DFT results

Task: estimate the r²SCAN+rVV10 result for the ligand transfer Cl* + Hacac → acac* + HCl, which hands acac to a top La atom (originally bonded to 8 Cl) on (10-10) surface of LaCl3 (1.96 nm² cell).
Answer: O-La separation at the saddle point (bond formed in the reaction) 2.37 Å, H-Cl separation at the saddle point (bond formed in the reaction) 1.32 Å, H-O separation at the saddle point (bond broken in the reaction) 1.69 Å, Cl-La distance at the transition state, a bond that the reaction breaks, shorter of two 3.77 Å, Cl–La distance at the saddle point, longer of two bonds broken by the reaction 4.18 Å and lower bound on the imaginary frequency of the transition state 32 cm⁻¹

Q: What does r²SCAN+rVV10 give for the ligand transfer F* + HCOOH → HCOO* + HF, which hands HCOO to a top La atom (originally bonded to 9 F) on (0001) surface of LaF3 (1.33 nm² cell) (remark: the saddle may be that of another motion)?
A: The O-La separation at the saddle point (bond formed in the reaction) is 2.72 Å, the H-F separation at the saddle point (bond formed in the reaction) is 1.00 Å, the H-O separation at the saddle point (bond broken in the reaction) is 1.46 Å and the lower bound on the imaginary frequency of the transition state is 45 cm⁻¹.